Crystal; Space group; Case; Functional; Remark; Result
beta-Ga2O3; C2/m; interstitial Cr; DFT-r2SCAN; a lower state may be missing; "Cr site-projected magnetic moment inside the PAW augmentation sphere, defect charge +1 3.55 μB; Cr site-projected magnetic moment inside the PAW augmentation sphere, defect charge 0 3.10 μB"
tetragonal BaTiO3; -; Cr substitutional on Ti; DFT-r2SCAN; the perfect host is probably unstable at 0 K; Cr site-projected magnetic moment inside the PAW augmentation sphere, defect charge -1 2.56 μB
wurtzite GaN; -; Cr in an interstitial position; DFT-r2SCAN; a lower state may be missing; "Cr site-projected magnetic moment inside the PAW augmentation sphere, defect charge +1 3.49 μB; Cr site-projected magnetic moment inside the PAW augmentation sphere, defect charge 0 3.02 μB"
α-AlF3; -; Cr substitutional on Al; DFT-r2SCAN; -; "Cr site-projected magnetic moment inside the PAW augmentation sphere, defect charge 0 2.66 μB; Cr site-projected magnetic moment inside the PAW augmentation sphere, defect charge -1 3.46 μB"